Calculated properties

r2SCAN run on Mg3Ir2CuIn3 [P-62m, #189], Cd atom occupying a Mg lattice site (Cd_{Mg}), 1 out of 9 finished: substitution energy = 0.7 eV
vdW-DF3-opt2 run on HfZr2TiSe8 [P3m1], Te substituting for Se (site 7 of 8), 1 in 32 finished: substitution energy = 0.9 eV
r²SCAN+D3(BJ)-ATM run on WN2 [Fd-3m, #227], Ta atom occupying a W lattice site (Ta_{W}), 1 out of 8 finished: substitution energy = -0.1 eV
PET-OMAD-S (machine-learned potential) run on BaIr [P6_3/mmc, #194], Pd atom occupying an Ir lattice site (Pd_{Ir}) (site 1 of 2), 1 out of 16 finished: substitution energy = -0.3 eV
PET-OMat-S (machine-learned potential) run on NbRu2Al [Fm-3m], Ag substituting for Al, 1 in 8 finished: substitution energy = 3.2 eV
MACE-MPA-0 (machine-learned potential) run on LiNbO2 [P6_3/mmc, #194], Sb atom occupying a Li lattice site (Sb_{Li}), 1 out of 8 finished: substitution energy = 6.0 eV
r²SCAN+SOC run on α-TiPd, Hf atom occupying a Ti lattice site (Hf_{Ti}), 1 out of 16 (remark: doubtful: it includes the strain energy of another functional's geometry) finished: substitution energy = -0.1 eV
optPBE-vdW run on LaYPdCu [F-43m, #216], Ag atom occupying a Cu lattice site (Ag_{Cu}), 1 out of 8 (remark: doubtful: it includes the strain energy of another functional's geometry) finished: substitution energy = -0.1 eV
PET-OMAD-S (machine-learned potential) run on Y4As3Te [P63/mmc], I substituting for Te, 1 in 6 finished: substitution energy = 0.8 eV
OFR2 run on FeAl6Si2 [P-62m], Ge substituting for Si, 1 in 6 (remark: doubtful: it includes the strain energy of another functional's geometry) finished: substitution energy = -0.1 eV
LDA run on In3GaSe2S2 [Pm], As substituting for S (site 1 of 4), 1 in 8 (remark: doubtful: it includes the strain energy of another functional's geometry) finished: substitution energy = 1.7 eV
HSE06 run on ordered PbSe0.5Te0.5 [R3m, #160], P atom occupying a Se lattice site (P_{Se}), 1 out of 7 (remark: doubtful: it includes the strain energy of another functional's geometry) finished: substitution energy = 2.3 eV
LDA run on ZnAl2SnN4 [Pm, #6], Bi atom occupying a Sn lattice site (Bi_{Sn}), 1 out of 4 (remark: doubtful: it includes the strain energy of another functional's geometry) finished: substitution energy = 3.3 eV
rVV10 run on Sn5O6 [P2_1/c, #14], Se atom occupying an O lattice site (Se_{O}) (site 2 of 3), 1 out of 24 finished: substitution energy = 3.2 eV
PBEsol run on Ag2HgGeSSe3 [Cm], Sn substituting for Ge, 1 in 4 finished: substitution energy = -0.2 eV
optB88-vdW run on Ba2Mg2Ga [P-1, #2], Cd atom occupying a Ga lattice site (Cd_{Ga}), 1 out of 6 (remark: doubtful: it includes the strain energy of another functional's geometry) finished: substitution energy = 0.3 eV
PBEsol run on Sc6Al2N [Fm-3m], Pb substituting for Al, 1 in 8 finished: substitution energy = -0.3 eV
SevenNet-l3i5 (machine-learned potential) run on Pt3Al [P4/mbm, #127], Nb atom occupying a Pt lattice site (Nb_{Pt}) (site 3 of 3), 1 out of 24 finished: substitution energy = -1.0 eV
r2SCAN run on Ba2Mg4GaSn3 [C222], Zn substituting for Mg (site 2 of 3), 1 in 12 finished: substitution energy = 0.5 eV
PBEsol run on Sc5C [R-3m, #166], P atom occupying a C lattice site (P_{C}), 1 out of 4 finished: substitution energy = -0.7 eV
r²SCAN+rVV10 run on lonsdaleite Ge, Fe on a lattice site (Fe_{Ge}), 1 out of 48 finished: substitution energy = 2.3 eV
PBEsol run on Ni2B [I4/mcm, #140], Sb atom occupying a Ni lattice site (Sb_{Ni}), 1 out of 16 finished: substitution energy = 2.6 eV
PET-OMat-S (machine-learned potential) run on InSb-IV [Cmcm, #63], Zr atom occupying an In lattice site (Zr_{In}) (site 2 of 2), 1 out of 12 finished: substitution energy = -0.7 eV
MACE-MPA-0 (machine-learned potential) run on rock salt HfC [Fm-3m, #225], Ru atom occupying a Hf lattice site (Ru_{Hf}), 1 out of 16 finished: substitution energy = 4.1 eV
r2SCAN run on TiRuAl2 [F-43m, #216], Sc atom occupying a Ti lattice site (Sc_{Ti}), 1 out of 16 finished: substitution energy = 0.5 eV
PET-OMat-S+D3(BJ) (machine-learned potential) run on Sc2InAl3N6 [Pmm2, #25], Zn atom occupying an Al lattice site (Zn_{Al}) (site 3 of 3), 1 out of 12 finished: substitution energy = 3.6 eV
r²SCAN+D3(BJ)-ATM run on Ag2Ga2SeTe3 [C2, #5], Sb atom occupying a Te lattice site (Sb_{Te}) (site 2 of 2), 1 out of 12 finished: substitution energy = 1.2 eV
HSE06 run on Sn7GeO8 [P4mm], Al substituting for Sn (site 3 of 5), 1 in 14 (remark: doubtful: it includes the strain energy of another functional's geometry) finished: substitution energy = -1.3 eV
HSE06 run on AuSb [Pnma, #62], In atom occupying a Sb lattice site (In_{Sb}), 1 out of 16 (remark: doubtful: it includes the strain energy of another functional's geometry) finished: substitution energy = -0.5 eV
r2SCAN run on Y3Tl [R-3m, #166], Sn atom occupying a Tl lattice site (Sn_{Tl}), +0.75% biaxial strain in the (111) plane, 1/9 doping finished: substitution energy = -0.9 eV
LDA run on AgCd2TlS4 [I-42m, #121], Te atom occupying a S lattice site (Te_{S}), 1 out of 16 (remark: doubtful: it includes the strain energy of another functional's geometry) finished: substitution energy = 0.7 eV
PBEsol run on Ca2PdAl3 [P63/mmc], Na substituting for Ca, 1 in 12 finished: substitution energy = 1.0 eV